Simulation summary

La-doped antipolar orthorhombic Pbca Hf0.5Zr0.5O2 with 12.5% La on the cation sites and 3.12% charge-compensating O vacancies on the O sites, film constrained in plane to the (111) net of the polar phase, biaxially strained by +2%, own lowest-energy orientation, alloy modeled by one Hf14Zr14La4O62 SQS by r²SCAN+rVV10 (remark: not checked against measurements; the polar phase is strongly distorted) => energy difference from the polar Pca2_1 film, E − E_film(Pca2_1) -1.1 meV per formula unit
monoclinic HfO2 (P2_1/c), Zr substitutional on Hf neighboring a C substitutional on O, charge +3, spin 1/2, on the O site with 3 Hf at a mean 2.08 Å, about C1 symmetry, nucleus: Hf with 7 O at 2.07 to 2.20 Å, 2.91 Å from the atom with the most spin by r²SCAN on HSE06 geometries => integrated spin magnetization in the atom's Voronoi volume 0.009 electrons
α-quartz SiO2, Zr substitutional on Si neighboring a P substitutional on Si, q = 0, S = 1/2, approximately C1 symmetry by r²SCAN on HSE06 geometries (remark: this charge is never the stable one) => summed spin population Σρ(O) 0.42 electrons, summed spin population Σρ(P) 0.55 electrons, summed spin population Σρ(Si) 0.03 electrons, summed spin population Σρ(Zr) 0.00 electrons
bare Cu(111) surface, F atom (bonded to C; one of 2 alike) of intact adsorbed CF2, adsorbed at a surface density of 1.14 × 10¹⁴ per cm² by r²SCAN on r²SCAN+rVV10 geometries => atoms-in-molecules (AIM) charge on F in the ground state -0.67 e, Bader atomic charge q(F) in the core-hole final state, hole charge counted 0.00 e, number of electrons gained by the adsorbate on core-hole formation from Bader analysis, which overestimates the charge transfer 0.76
bromellite (BeO), Se substitutional on O by DFT-HSE06 (remark: the host's gap may be too narrow) => (4+/2+) defect level above the top of the valence band 0.81 eV, (4+/2+) defect level below the bottom of the conduction band 8.76 eV, (2+/+) defect level above the top of the valence band 1.80 eV, (2+/+) defect level below the bottom of the conduction band 7.77 eV, (+/0) defect level above the top of the valence band 2.21 eV, (+/0) defect level below the bottom of the conduction band 7.35 eV
amorphous In-Ga oxide (In:Ga = 2:1), O atom (bonded to 2 In and 1 Ga; to 2 In and 2 Ga without the defect; 3.19 Å from the defect) at an O vacancy holding two H (charge +2; as one H on metal and a hydroxyl; the missing O was bonded to 2 In and 1 Ga; nearest metals Ga at 1.9 Å, In at 2.2 Å, In at 2.2 Å, In at 3.4 Å and In at 3.7 Å) by DFT-r2SCAN (remark: not checked against measurements; a learned potential made the glass; without the cell's charged background, about 0.2 eV higher per unit of positive charge; with the core hole its sign may differ) => O 1s BE shift (initial state only) vs. mean O BE of the defect-free film 0.25 eV, ΔEB(O 1s, initial state) with respect to the same site in the defect-free cell 0.12 eV
interstitial W in amorphous Si2N2O, net charge 0, mean of per-cell minimum-energy sites by DFT-r2SCAN (remark: this method missed its lab check; a learned potential made the glass; the guest binds to a flaw of the glass in some cells) => NN distance around W 1.97 Å
N(CH3)2* → CH3NCH2* + H* on N-precovered, Si-terminated NbSi2(10-12) (5.9 N/nm²), A = 1.53 nm² by RPBE//rev-vdW-DF2 (remark: not checked against measurements; the surface itself rearranges; the layer rearranges into a lower form than its reference; the layer has a lower arrangement that the search missed) => ΔE of reaction with adsorbates at infinite separation 0.13 eV
amorphous In-Ga-Zn-O (In:Ga:Zn = 2:3:1), O atom (bonded to 2 In and 1 Ga; 2.82 Å from the defect) at an O vacancy (charge +2; the missing O was bonded to 1 In and 2 Ga; nearest metals Ga at 2.2 Å, In at 2.2 Å, Ga at 2.8 Å, Zn at 3.0 Å and In at 3.1 Å) by LAK on r²SCAN geometries (remark: such values missed their lab check; a learned potential made the glass) => ¹⁷O QCC (C_Q) 5.51 MHz
SiO2 on Si0.5Ge0.5(001) strained to the silicon lattice, Si dangling bond (backed by two Si and one Ge, a centre of the Pb family) with added Cl near the interface, located in Si0.5Ge0.5, interface 1 at a distance of 0.9 Å by DFT-HSE06 (remark: one site in one model; the site was built around H, so may be tight; a lower structure may be missing; not checked against measurements) => energy change upon passivation, with atoms supplied by or released as Cl2 molecules and the Fermi energy at the center of the Si0.5Ge0.5 bandgap (negative when exothermic) -2.43 eV, passivation energy E_pass (HCl in, 1/2 H2 out, negative = exothermic) at midgap Fermi level of Si0.5Ge0.5 -1.46 eV
amorphous oxide of Ga and Zn in the atomic ratio 1:5, O atom (bonded to 2 Ga and 1 Zn; 3.64 Å from the defect) at interstitial H (charge -1; as H on metal; nearest metals Zn at 1.6 Å, Zn at 1.7 Å, Ga at 3.3 Å, Zn at 3.4 Å and Zn at 3.5 Å) by DFT-r2SCAN (remark: such values missed their lab check; a learned potential made the glass; usually not the lowest form at this charge; includes a lasting rearrangement of the glass; the sign means little, as η is near 1) => ¹⁷O QCC (C_Q) -5.29 MHz, ηQ 0.90
gaseous AlMe(NHMe), name: methyl(methylamido)aluminium by G0W0@ωB97X-D3(BJ)//ωB97X-D3(BJ) (remark: not checked against measurements) => binding energy of occupied level 1, counted from the highest, with levels of like energy grouped 7.5 eV, binding energy of occupied level 2, counted from the highest, with levels of like energy grouped 9.1 eV, binding energy of occupied level 3, counted from the highest, with levels of like energy grouped 10.7 eV, binding energy of occupied level 4, counted from the highest, with levels of like energy grouped 11.2 eV, binding energy of occupied level 5, counted from the highest, with levels of like energy grouped 13.0 eV, binding energy of occupied level 6, counted from the highest, with levels of like energy grouped 13.9 eV
amorphous oxide of In and Ga in the atomic ratio 1:2, O atom (bonded to 2 In and 2 Ga; 2.78 Å from the defect) at an O vacancy holding two H (charge +2; as one H on metal and a hydroxyl; the missing O was bonded to 3 Ga; nearest metals Ga at 2.0 Å, Ga at 2.1 Å, Ga at 2.3 Å, Ga at 2.8 Å and Ga at 3.1 Å) by LAK on r²SCAN geometries (remark: such values missed their lab check; a learned potential made the glass) => ¹⁷O QCC (C_Q) 1.79 MHz
TiSi (Pnma), Fe substitutional on Ti by DFT-r2SCAN (remark: not checked against measurements) => Fe impurity formation energy, referenced to bulk Fe and bulk Ti 2.37 eV
amorphous In-Ga-Zn-O (In:Ga:Zn = 1:4:1), O atom (bonded to 3 Ga; 3.42 Å from the defect) at interstitial H (charge +1; as a hydroxyl; nearest metals Ga at 2.4 Å, Ga at 2.4 Å, Ga at 2.8 Å, Zn at 2.9 Å and Ga at 3.0 Å) by DFT-r2SCAN (remark: not checked against measurements; a learned potential made the glass; without the cell's charged background, about 0.2 eV higher per unit of positive charge; with the core hole its sign may differ) => O 1s BE shift (initial state only) vs. mean O BE of the defect-free film -0.61 eV, ΔEB(O 1s, initial state) with respect to the same site in the defect-free cell -0.08 eV
Ni substituting for Al at the Σ7 (321)[-111] symmetric tilt grain boundary in CsCl-type RuAl, 1.0 solute atoms per nm² by DFT-PBEsol (remark: not checked against measurements) => segregation energy at the most favourable site relative to the corresponding bulk RuAl site, negative if bound -0.32 eV